First-principles data

Crystal; Symmetry; System; Functional; Remark; Defect formation energy [eV]
Ge2SSe; P3m1; neutral Ge vacancy (site 5 of 6), 48-atom cell, from the pure elements; optPBE-vdW; doubtful: it includes the strain energy of another functional's geometry; -0.16